an extra Sn atom in amorphous Zr41Si11N48 (relaxed from the largest voids, mean over sites) was studied in r2SCAN (remark: a learned potential made the glass), where its Bader charge of Sn at rest equals -0.46 e, its VB(Sn), relaxed site equals 28.3 Å³, its m_Sn at the local minimum equals 0 Bohr magnetons and its d_min(Sn–X) at rest, X = any neighbouring atom equals 2.41 Å.